[r2SCAN] ScAsTe (Pnma, no. 62), (102)-oriented surface (remark: may be polar): surface energy σ = 0.59 J/m²
[r2SCAN] ThHg2Sn (Fm-3m, no. 225), (111)-oriented surface: surface energy σ = 0.55 J/m²
[r2SCAN] antiperovskite Ti3InC, (211)-oriented surface: surface energy σ = 2.49 J/m²
[r2SCAN] B4 magnesium selenide, (11-20)-oriented surface: surface energy σ = 0.51 J/m²